Simulation summary

* SrGaO(BO<sub>3</sub>) (#55): r2SCAN shifted to the HSE06 gap photon energy hν at the 1 per micron onset of direct absorption 6.04 eV, calculated optical absorption onset relative to E<sub>g</sub> 0.44 eV, photon energy hν at the 10 per micron onset of direct absorption 6.84 eV, direct optical absorption coefficient α at λ = 589 nm 0.00 per μm, limiting efficiency of a 0.5-micrometre-thick solar cell based on the direct absorption spectrum 0.0 %
* Sr<sub>2</sub>MnIr<sub>4</sub>Ge<sub>3</sub> (#115): DFT (r2SCAN) V<sub>zz</sub> at the Sr nucleus 1.12 ×10²¹ V/m², asymmetry parameter of the electric field gradient at Sr 0.64, abs(C<sub>Q</sub>) for Sr 8.29 MHz, Sr NQR frequency ν<sub>NQR</sub> (highest line) 1.33 MHz, V<sub>zz</sub> at the Mn nucleus 1.39 ×10²¹ V/m², asymmetry parameter of the electric field gradient at Mn 0.00
* Mo<sub>3</sub>Zn<sub>3</sub>N (#227): DFT (r2SCAN) average Bader charge of Mo 0.67 e, average Bader charge of Zn -0.16 e, average Bader charge of N -1.54 e
* Rb<sub>2</sub>NiAuBr<sub>6</sub> (#139): r2SCAN+U+rVV10 splitting between the top valence band and the next same-spin band 0.47 eV